Simulation summary

With r2SCAN, we obtain for SiCO4 (C2221) a formation energy of -1.95 eV/atom.
With PBE, we obtain for Zn2SiGeN4 (P2_1, #4) a formation energy of -0.38 eV/atom.